First-principles data

Crystal	Case	Functional	Remark	Result
a-Ga-Zn-O (cation ratio Ga:Zn = 1:1)	O atom (bonded to 1 Ga and 3 Zn at 1.84 to 2.13 Å), defect-free, quenched sample 6	r²SCAN	such values missed their lab check; a learned potential made the glass	¹⁷O quadrupole coupling C_Q (eQV_zz/h) -3.09 MHz; η_Q 0.78
N(CH3)2 on the Co/Si-terminated CoSi(100) surface at an initial Si adatom coverage of 12.8 nm⁻²	1.17 nm² cell	rev-vdW-DF2	-	nearest surface Si distance from adsorbate N 1.93 Å; adsorbate C–H bond length 1.10 Å; max. C-N bond length (adsorbate) 1.49 Å